Crystal  Space group  Case  Method  Remark  Result
NbV2C2  R-3m  -  rev-vdW-DF2  -  N(E) within ~0.4 eV of E_F 0.553 states/eV per atom
TiMn2S6  C2/m  sheet, 1 layer  HSE06  doubtful: the k-points may have missed a band edge, or a crossing of bands  calculated band gap 0.71 eV
Hg4Zn3Se2Te5  Cm  In substituting for Hg (site 3 of 4), 1 in 12  PBEsol  -  substitution energy -0.03 eV
Ba2Rh  P-3m1  (11-20) surface, 6.6 Å film  HSE06  doubtful: it includes the strain energy of another functional's geometry  surface formation energy 0.36 J/m²
Ti6Si2CN2  C2  -  PET-MAD-S 1.6 (machine-learned potential)  -  formation enthalpy -0.92 eV per atom
PtPdCaGe2(100) slab  I-4m2  4.3 Å thick film  HSE12s+SOC  doubtful: it includes the strain energy of another functional's geometry  surface formation energy 0.92 J/m²
Pb6Se5Te  P-3m1  Bi_Pb defect (site 1 of 3), 1 out of 18  r²SCAN  -  substitution energy 1.31 eV
NbTaAsP  P1  Hf_Nb defect (next to 2 As and 4 P), 1 out of 12  HSE06  doubtful: it includes the strain energy of another functional's geometry  substitution energy -0.41 eV
PtBa2As2  C2/m  -  r²SCAN  -  N(E) within ~0.4 eV of E_F 0.418 states/eV per atom
MgAg2InF7  Imma  Ti substituting for In, 1 in 4  DD-r²SCANH  doubtful  calculated width of the largest electronic gap close to E_F 3.739 eV; calculated highest occupied to lowest unoccupied eigenvalue gap 3.739 eV
ordered Zr3In0.5Al0.5  Pm-3  -  r²SCAN  -  lattice parameter a 5.594 Å
AlB3P3As  Pm  neutral V_B defect (next to 4 P), 32-atom supercell, referenced to the pure elements  r²SCAN  -  E_f 2.64 eV
ordered Hg0.5Zn0.5S(010) slab  Pmc21  13.8 Å thick film  vdW-DF-C09  -  E_vac − E_VBM 5.65 eV
Ru3GeSi2  P4/mmm  (110) surface, 8.3 Å film  r²SCAN-L  -  N(E) within ~0.2 eV of E_F 0.479 states/eV per atom
Ga2Au2HfBa(11-20) slab  P-6m2  6.7 Å thick film  PBEsol  -  surface formation energy 1.27 J/m²
Zn7PdCa2  P-4m2  neutral V_Zn defect (site 5 of 5), supercell of 30 atoms  r²SCAN  -  mean outward relaxation of the nearest neighbours around the defect -0.173 Å; max. displacement of host atoms 0.388 Å